Relaxed structures from a DFT study of GaMe3 adsorbed on bare WC(0001), ending in W

They can include metastable forms and reference structures, such as a clean host or a free molecule. Learned potentials proposed many of the starting structures, and made any amorphous part.

A slab (C39GaH9W48), relaxed in r2SCAN+rVV10 with the first 36 atoms held:
97
Lattice="10.0706 0 0 -5.0353 8.7213 0 0 0 29" pbc="T T F"
W 0 0 5
W 5.035 0 5
W 2.518 1.454 5
W 7.553 1.454 5
W 0 2.907 5
W 5.035 2.907 5
W -2.518 4.361 5
W 2.518 4.361 5
W 0 5.814 5
W 5.035 5.814 5
W -2.518 7.268 5
W 2.518 7.268 5
C 1.679 0 6.416
C 6.714 0 6.416
C -0.839 1.454 6.416
C 4.196 1.454 6.416
C 1.679 2.907 6.416
C 6.714 2.907 6.416
C -0.839 4.361 6.416
C 4.196 4.361 6.416
C -3.357 5.814 6.416
C 1.679 5.814 6.416
C -0.839 7.268 6.416
C 4.196 7.268 6.416
W 0 0 7.833
W 5.035 0 7.833
W 2.518 1.454 7.833
W 7.553 1.454 7.833
W 0 2.907 7.833
W 5.035 2.907 7.833
W -2.518 4.361 7.833
W 2.518 4.361 7.833
W 0 5.814 7.833
W 5.035 5.814 7.833
W -2.518 7.268 7.833
W 2.518 7.268 7.833
C 6.714 2.907 9.25
C -0.84 7.268 9.25
C 1.674 0 9.254
C -0.838 1.45 9.254
C 4.196 1.454 9.251
C 1.679 2.908 9.25
C -0.839 4.361 9.251
C 4.197 4.365 9.254
C 1.682 5.818 9.254
C 6.71 5.816 9.254
C 4.196 7.268 9.262
C 1.682 8.719 9.254
W 7.556 1.45 10.669
W 2.514 1.453 10.665
W 0.001 2.904 10.665
W 5.036 2.911 10.666
W 2.52 4.366 10.669
W 7.55 4.362 10.665
W 0.003 5.816 10.666
W 5.033 5.818 10.684
W -2.523 7.269 10.669
W 2.522 7.268 10.684
W 0.002 8.719 10.665
W 5.033 8.718 10.684
C 9.233 1.445 12.107
C 4.194 1.451 12.088
C 1.678 2.907 12.091
C 6.713 2.904 12.091
C -0.84 4.358 12.088
C 4.198 4.366 12.106
C 1.682 5.819 12.106
C 6.706 5.813 12.106
C -0.841 7.265 12.091
C -3.365 8.719 12.107
C 1.681 8.715 12.105
C 4.195 7.266 12.163
W 5.027 0.013 13.444
W 2.531 1.453 13.445
W 7.537 1.478 13.448
W -0.008 2.919 13.445
W 5.025 2.893 13.445
W 2.504 4.337 13.449
W -2.503 4.361 13.444
W -0.008 5.799 13.445
W -2.489 7.267 13.448
W 0.024 0.041 13.525
W 5.061 5.77 13.525
W 2.466 7.268 13.525
H 0.562 0.97 15.461
H 5.594 4.841 15.472
H 1.394 7.264 15.472
Ga 4.193 7.264 15.617
C 0.128 0.216 16.163
C 5.154 5.589 16.174
C 2.262 7.268 16.174
H 9.49 0.791 16.762
H 4.439 5.013 16.764
H 6.003 5.915 16.777
H 2.122 6.367 16.774
H 2.118 8.172 16.766
H -4.053 8.609 16.757

A slab (C39GaH9W48), relaxed in r2SCAN+rVV10 with the first 36 atoms held:
97
Lattice="10.0706 0 0 -5.0353 8.7213 0 0 0 29" pbc="T T F"
W 0 0 5
W 5.035 0 5
W 2.518 1.454 5
W 7.553 1.454 5
W 0 2.907 5
W 5.035 2.907 5
W -2.518 4.361 5
W 2.518 4.361 5
W 0 5.814 5
W 5.035 5.814 5
W -2.518 7.268 5
W 2.518 7.268 5
C 1.679 0 6.416
C 6.714 0 6.416
C -0.839 1.454 6.416
C 4.196 1.454 6.416
C 1.679 2.907 6.416
C 6.714 2.907 6.416
C -0.839 4.361 6.416
C 4.196 4.361 6.416
C -3.357 5.814 6.416
C 1.679 5.814 6.416
C -0.839 7.268 6.416
C 4.196 7.268 6.416
W 0 0 7.833
W 5.035 0 7.833
W 2.518 1.454 7.833
W 7.553 1.454 7.833
W 0 2.907 7.833
W 5.035 2.907 7.833
W -2.518 4.361 7.833
W 2.518 4.361 7.833
W 0 5.814 7.833
W 5.035 5.814 7.833
W -2.518 7.268 7.833
W 2.518 7.268 7.833
C 1.678 2.908 9.25
C -0.839 7.269 9.25
C 4.196 7.268 9.25
C 1.679 0 9.251
C 6.715 0.005 9.253
C 4.199 1.457 9.254
C 9.227 1.456 9.254
C 6.714 2.908 9.262
C -0.843 4.36 9.254
C 4.2 4.358 9.254
C -3.355 5.811 9.254
C 1.679 5.815 9.251
W 5.038 0.005 10.669
W 10.068 0.001 10.665
W 2.52 1.456 10.666
W 7.551 1.457 10.684
W -0.005 2.908 10.669
W 5.039 2.907 10.684
W 2.52 4.359 10.665
W 7.551 4.357 10.684
W -0.003 5.814 10.665
W 5.038 5.81 10.669
W -2.517 7.265 10.665
W 2.518 7.271 10.666
C 6.716 0.006 12.106
C 4.2 1.458 12.106
C 9.224 1.453 12.105
C 1.676 2.905 12.091
C -0.847 4.358 12.106
C 4.199 4.354 12.105
C 1.676 5.812 12.088
C 6.715 5.806 12.107
C -0.839 7.268 12.091
C 4.195 7.265 12.091
C -3.358 8.719 12.088
C 6.713 2.905 12.163
W 0.015 0 13.444
W 2.51 1.438 13.445
W 0.029 2.906 13.448
W 2.51 4.373 13.444
W 0.014 5.814 13.445
W 5.02 5.839 13.448
W -2.525 7.279 13.445
W 2.508 7.254 13.445
W -0.014 8.697 13.449
W 7.579 1.409 13.525
W 4.984 2.908 13.526
W -2.494 4.402 13.525
H 8.114 0.478 15.471
H 3.911 2.904 15.472
H -1.958 5.331 15.46
Ga 6.711 2.902 15.616
C 7.675 1.229 16.172
C 4.781 2.899 16.173
C -2.392 4.578 16.162
H 6.962 0.654 16.765
H 8.526 1.556 16.773
H 4.639 1.994 16.766
H 4.638 3.8 16.774
H -1.538 4.251 16.757
H 6.969 5.152 16.759

A slab (C39GaH9W48), relaxed in r2SCAN+rVV10 with the first 36 atoms held:
97
Lattice="10.0706 0 0 -5.0353 8.7213 0 0 0 29" pbc="T T F"
W 0 0 5
W 5.035 0 5
W 2.518 1.454 5
W 7.553 1.454 5
W 0 2.907 5
W 5.035 2.907 5
W -2.518 4.361 5
W 2.518 4.361 5
W 0 5.814 5
W 5.035 5.814 5
W -2.518 7.268 5
W 2.518 7.268 5
C 1.679 0 6.416
C 6.714 0 6.416
C -0.839 1.454 6.416
C 4.196 1.454 6.416
C 1.679 2.907 6.416
C 6.714 2.907 6.416
C -0.839 4.361 6.416
C 4.196 4.361 6.416
C -3.357 5.814 6.416
C 1.679 5.814 6.416
C -0.839 7.268 6.416
C 4.196 7.268 6.416
W 0 0 7.833
W 5.035 0 7.833
W 2.518 1.454 7.833
W 7.553 1.454 7.833
W 0 2.907 7.833
W 5.035 2.907 7.833
W -2.518 4.361 7.833
W 2.518 4.361 7.833
W 0 5.814 7.833
W 5.035 5.814 7.833
W -2.518 7.268 7.833
W 2.518 7.268 7.833
C 6.713 0.001 9.257
C 4.195 1.449 9.256
C -0.838 1.453 9.254
C 1.678 2.904 9.252
C 6.715 2.912 9.254
C -0.839 4.363 9.259
C 4.196 4.36 9.254
C -3.358 5.815 9.265
C 1.676 5.815 9.255
C -0.841 7.271 9.265
C 4.195 7.265 9.257
C -3.354 8.717 9.265
W 5.035 0 10.677
W 10.068 -0.001 10.669
W 2.518 1.45 10.675
W 7.554 1.461 10.662
W 0.002 2.913 10.665
W 5.033 2.902 10.662
W -2.517 4.365 10.672
W 2.516 4.357 10.657
W 0.002 5.82 10.672
W 5.034 5.811 10.675
W -2.516 7.266 10.69
W 2.522 7.27 10.666
C 6.736 0.001 12.079
C -0.832 1.468 12.082
C 4.195 1.45 12.112
C 1.679 2.9 12.092
C 6.711 2.92 12.093
C 4.179 4.325 12.067
C -0.838 4.363 12.104
C 1.681 5.813 12.092
C 6.704 5.815 12.143
C -0.841 7.279 12.14
C 4.2 7.261 12.114
C -3.36 8.719 12.118
W 7.538 1.471 13.446
W 0.029 2.934 13.443
W 5.049 2.925 13.443
W 2.506 4.344 13.437
W 5.13 0.039 13.464
W 10.037 0.038 13.478
W 2.496 1.457 13.488
W -2.485 4.382 13.481
W 0 5.795 13.473
W 4.97 5.759 13.463
W -2.52 7.255 13.549
W 2.495 7.274 13.457
H -1.495 8.7 14.392
H -0.862 1.498 14.532
C -3.513 8.718 14.89
C -1.589 5.732 15.211
H -2.093 4.816 15.621
H -0.528 5.691 15.584
Ga 5.397 7.079 15.61
H 1.856 0.51 15.801
H -2.028 6.566 15.783
C 5.44 7.111 17.568
H -3.617 6.904 17.919
H 5.14 8.096 17.927
H 4.769 6.356 17.974

A slab (C39GaH9W48), relaxed in rev-vdW-DF2 with the first 36 atoms held:
97
Lattice="10.1008 0 0 -5.0504 8.7475 0 0 0 29.087" pbc="T T F"
W 0 0 5.015
W 5.05 0 5.015
W 2.526 1.458 5.015
W 7.576 1.458 5.015
W 0 2.916 5.015
W 5.05 2.916 5.015
W -2.526 4.374 5.015
W 2.526 4.374 5.015
W 0 5.831 5.015
W 5.05 5.831 5.015
W -2.526 7.29 5.015
W 2.526 7.29 5.015
C 1.684 0 6.435
C 6.734 0 6.435
C -0.842 1.458 6.435
C 4.209 1.458 6.435
C 1.684 2.916 6.435
C 6.734 2.916 6.435
C -0.841 4.374 6.435
C 4.209 4.374 6.435
C -3.367 5.831 6.435
C 1.684 5.831 6.435
C -0.842 7.29 6.435
C 4.209 7.29 6.435
W 0 0 7.857
W 5.05 0 7.857
W 2.526 1.458 7.857
W 7.576 1.458 7.857
W 0 2.916 7.857
W 5.05 2.916 7.857
W -2.526 4.374 7.857
W 2.526 4.374 7.857
W 0 5.831 7.857
W 5.05 5.831 7.857
W -2.526 7.29 7.857
W 2.526 7.29 7.857
C 6.734 0 9.278
C -0.841 1.458 9.278
C 4.209 1.459 9.278
C 1.684 2.916 9.278
C 6.735 2.92 9.281
C -0.846 4.376 9.281
C 4.212 4.377 9.281
C -3.367 5.832 9.289
C 1.683 5.832 9.278
C -0.846 7.289 9.281
C 4.212 7.287 9.281
C -3.365 8.744 9.281
W 2.526 1.455 10.698
W 7.576 1.461 10.698
W -0.003 2.917 10.698
W 5.053 2.921 10.702
W -2.527 4.378 10.716
W 2.528 4.376 10.698
W -0.005 5.832 10.702
W 5.055 5.832 10.716
W -2.528 7.286 10.716
W 2.528 7.288 10.698
W -5.047 8.743 10.702
W -0.003 8.747 10.698
C 4.208 1.457 12.128
C 9.258 1.456 12.128
C 1.682 2.913 12.125
C 6.737 2.922 12.143
C -0.85 4.373 12.143
C 4.213 4.38 12.143
C 1.683 5.83 12.128
C -0.851 7.287 12.144
C 4.212 7.282 12.143
C -3.365 8.738 12.144
C 1.681 8.745 12.125
C 6.732 5.829 12.2
W 5.063 0.001 13.485
W 10.085 0.025 13.488
W 7.567 1.444 13.485
W 2.519 1.47 13.485
W 0.015 2.914 13.484
W 5.036 2.891 13.489
W 2.517 4.359 13.485
W 0.029 5.831 13.488
W 2.516 7.302 13.484
W -2.5 4.33 13.564
W 5 5.832 13.564
W -2.502 7.33 13.565
H 8.14 3.387 15.518
H 3.914 5.826 15.518
H -1.961 8.268 15.509
Ga 6.73 5.824 15.67
C 7.7 4.138 16.228
C 4.784 5.822 16.228
C -2.396 7.512 16.219
H 6.979 3.559 16.824
H -1.545 4.466 16.835
H 4.644 4.909 16.825
H 4.64 6.729 16.833
H -1.537 7.181 16.82
H -3.112 8.09 16.821

A slab (C39GaH9W48), relaxed in vdW-DF2 with the first 36 atoms held:
97
Lattice="10.3133 0 0 -5.1566 8.9315 0 0 0 29.6989" pbc="T T F"
W 0 0 5.12
W 5.156 0 5.12
W 2.579 1.489 5.12
W 7.735 1.489 5.12
W 0 2.977 5.12
W 5.156 2.977 5.12
W -2.579 4.466 5.12
W 2.579 4.466 5.12
W 0 5.954 5.12
W 5.156 5.954 5.12
W -2.579 7.443 5.12
W 2.579 7.443 5.12
C 1.719 0 6.571
C 6.876 0 6.571
C -0.859 1.489 6.571
C 4.297 1.489 6.571
C 1.719 2.977 6.571
C 6.876 2.977 6.571
C -0.859 4.466 6.571
C 4.297 4.466 6.571
C -3.438 5.954 6.571
C 1.72 5.954 6.571
C -0.859 7.443 6.571
C 4.297 7.443 6.571
W 0 0 8.022
W 5.156 0 8.022
W 2.579 1.489 8.022
W 7.735 1.489 8.022
W 0 2.977 8.022
W 5.156 2.977 8.022
W -2.579 4.466 8.022
W 2.579 4.466 8.022
W 0 5.954 8.022
W 5.156 5.954 8.022
W -2.579 7.443 8.022
W 2.579 7.443 8.022
C 6.876 0.001 9.471
C -0.859 1.489 9.47
C 4.298 1.49 9.471
C 1.719 2.978 9.471
C 6.877 2.981 9.474
C -0.863 4.468 9.474
C 4.3 4.469 9.474
C -3.438 5.955 9.483
C 1.719 5.955 9.47
C -0.863 7.443 9.474
C 4.301 7.441 9.474
C -3.436 8.928 9.474
W 5.154 0 10.918
W 2.579 1.486 10.918
W 7.736 1.491 10.919
W -0.002 2.978 10.918
W 5.159 2.982 10.922
W -2.58 4.469 10.936
W 2.58 4.468 10.919
W -0.005 5.955 10.922
W 5.16 5.955 10.936
W -2.58 7.44 10.938
W 2.58 7.441 10.918
W -5.154 8.928 10.922
C 4.297 1.488 12.377
C 9.453 1.486 12.377
C 1.718 2.975 12.375
C 6.877 2.981 12.39
C -0.866 4.465 12.39
C 4.3 4.469 12.39
C -3.438 5.954 12.447
C 1.717 5.952 12.377
C -0.867 7.44 12.392
C 4.299 7.437 12.39
C -3.436 8.923 12.392
C 1.717 8.929 12.375
W 5.168 0 13.762
W 10.299 0.024 13.766
W 2.572 1.498 13.762
W 7.727 1.48 13.763
W 0.009 2.977 13.762
W 5.143 2.954 13.766
W -2.556 4.426 13.828
W 2.574 4.455 13.763
W 0.027 5.954 13.766
W 5.111 5.954 13.828
W -2.558 7.478 13.836
W 2.573 7.451 13.762
Ga 6.864 5.935 16.067
H -2.018 8.414 16.099
H -2.009 3.492 16.183
H 4.029 5.959 16.183
C -2.459 7.648 16.744
C 7.852 4.26 16.815
C 4.92 5.953 16.814
H 7.099 3.76 17.428
H -1.66 4.673 17.431
H 4.864 5.052 17.43
H 4.877 6.854 17.429
H -1.645 7.254 17.356
H -3.207 8.156 17.357

A slab (C39GaH9W48), relaxed in rev-vdW-DF2 with the first 36 atoms held:
97
Lattice="10.1008 0 0 -5.0504 8.7475 0 0 0 29.087" pbc="T T F"
W 0 0 5.015
W 5.05 0 5.015
W 2.526 1.458 5.015
W 7.576 1.458 5.015
W 0 2.916 5.015
W 5.05 2.916 5.015
W -2.526 4.374 5.015
W 2.526 4.374 5.015
W 0 5.831 5.015
W 5.05 5.831 5.015
W -2.526 7.29 5.015
W 2.526 7.29 5.015
C 1.684 0 6.435
C 6.734 0 6.435
C -0.842 1.458 6.435
C 4.209 1.458 6.435
C 1.684 2.916 6.435
C 6.734 2.916 6.435
C -0.841 4.374 6.435
C 4.209 4.374 6.435
C -3.367 5.831 6.435
C 1.684 5.831 6.435
C -0.842 7.29 6.435
C 4.209 7.29 6.435
W 0 0 7.857
W 5.05 0 7.857
W 2.526 1.458 7.857
W 7.576 1.458 7.857
W 0 2.916 7.857
W 5.05 2.916 7.857
W -2.526 4.374 7.857
W 2.526 4.374 7.857
W 0 5.831 7.857
W 5.05 5.831 7.857
W -2.526 7.29 7.857
W 2.526 7.29 7.857
C 6.734 0.001 9.283
C -0.841 1.458 9.281
C 4.207 1.454 9.282
C 1.683 2.913 9.279
C 6.735 2.92 9.281
C -0.841 4.376 9.285
C 4.209 4.373 9.28
C -3.368 5.832 9.29
C 1.681 5.833 9.281
C -0.844 7.293 9.29
C 4.208 7.287 9.283
C -3.364 8.743 9.29
W 5.05 0 10.711
W 2.525 1.454 10.709
W 7.577 1.465 10.696
W 0.002 2.921 10.699
W 5.048 2.911 10.695
W -2.525 4.378 10.705
W 2.523 4.37 10.691
W 0.002 5.838 10.705
W 5.049 5.828 10.708
W -2.524 7.288 10.723
W 2.53 7.291 10.699
W 5.048 8.746 10.702
C 6.756 0.001 12.116
C -0.833 1.472 12.119
C 4.207 1.455 12.148
C 1.684 2.908 12.13
C 6.731 2.93 12.13
C 4.192 4.342 12.104
C -0.84 4.377 12.141
C 1.686 5.83 12.129
C 6.723 5.834 12.176
C -0.846 7.302 12.176
C 4.215 7.282 12.151
C -3.371 8.743 12.156
W 5.142 0.039 13.506
W 10.063 0.038 13.521
W 2.505 1.461 13.529
W 7.562 1.474 13.488
W 0.028 2.945 13.487
W 5.065 2.934 13.483
W -2.497 4.396 13.521
W 2.513 4.357 13.478
W 0.003 5.814 13.513
W 4.99 5.774 13.508
W 2.505 7.3 13.498
W -2.529 7.277 13.59
H -1.497 8.725 14.461
H 9.229 1.501 14.588
C 1.519 0 14.927
C -1.598 5.748 15.247
H -0.528 5.713 15.627
H -2.101 4.823 15.663
Ga 5.352 7.078 15.683
H -2.047 6.587 15.821
H 1.84 0.48 15.869
C 5.384 7.24 17.653
H 5.003 8.228 17.947
H -3.685 7.132 18.018
H 4.763 6.457 18.106

A slab (C39GaH9W48), relaxed in vdW-DF2 with the first 36 atoms held:
97
Lattice="10.3133 0 0 -5.1566 8.9315 0 0 0 29.6989" pbc="T T F"
W 0 0 5.12
W 5.156 0 5.12
W 2.579 1.489 5.12
W 7.735 1.489 5.12
W 0 2.977 5.12
W 5.156 2.977 5.12
W -2.579 4.466 5.12
W 2.579 4.466 5.12
W 0 5.954 5.12
W 5.156 5.954 5.12
W -2.579 7.443 5.12
W 2.579 7.443 5.12
C 1.719 0 6.571
C 6.876 0 6.571
C -0.859 1.489 6.571
C 4.297 1.489 6.571
C 1.719 2.977 6.571
C 6.876 2.977 6.571
C -0.859 4.466 6.571
C 4.297 4.466 6.571
C -3.438 5.954 6.571
C 1.72 5.954 6.571
C -0.859 7.443 6.571
C 4.297 7.443 6.571
W 0 0 8.022
W 5.156 0 8.022
W 2.579 1.489 8.022
W 7.735 1.489 8.022
W 0 2.977 8.022
W 5.156 2.977 8.022
W -2.579 4.466 8.022
W 2.579 4.466 8.022
W 0 5.954 8.022
W 5.156 5.954 8.022
W -2.579 7.443 8.022
W 2.579 7.443 8.022
C 6.877 0.002 9.473
C -0.859 1.488 9.471
C 4.296 1.487 9.475
C 1.718 2.975 9.471
C 6.874 2.982 9.473
C -0.86 4.468 9.478
C 4.296 4.466 9.473
C -3.438 5.955 9.478
C 1.717 5.954 9.474
C -0.86 7.446 9.48
C 4.297 7.442 9.473
C -3.435 8.929 9.483
W 5.157 0 10.93
W 2.58 1.487 10.93
W 7.74 1.497 10.912
W -0.001 2.98 10.923
W 5.153 2.975 10.917
W -2.579 4.471 10.922
W 2.575 4.462 10.915
W 0.001 5.959 10.925
W 5.156 5.951 10.924
W -2.576 7.441 10.938
W 2.585 7.441 10.916
W 5.152 8.927 10.927
C 6.898 0.005 12.35
C -0.851 1.497 12.365
C 4.303 1.483 12.388
C 1.708 2.967 12.377
C 6.872 2.989 12.377
C -0.863 4.473 12.395
C 4.283 4.455 12.374
C 1.712 5.945 12.381
C 6.865 5.954 12.403
C -0.86 7.449 12.42
C 4.302 7.418 12.391
C -3.447 8.922 12.406
W 5.285 0.039 13.779
W 10.263 0.004 13.813
W 2.558 1.509 13.823
W 7.721 1.509 13.761
W 0.015 3.011 13.767
W 5.178 2.982 13.758
W 2.547 4.434 13.756
W -2.57 4.489 13.791
W 0.007 5.935 13.789
W 5.106 5.887 13.816
W -2.607 7.436 13.83
W 2.551 7.452 13.762
H -1.509 8.911 14.659
H 9.376 1.55 14.877
C 1.553 0.052 15.124
C -1.707 5.884 15.613
H -2.188 4.983 16.047
H -0.668 5.892 16.013
H -2.213 6.738 16.093
H 1.637 0.073 16.211
Ga 4.272 6.222 16.182
H 2.534 7.397 17.744
C 3.282 6.621 17.907
H 2.785 5.709 18.245
H 3.984 6.949 18.675
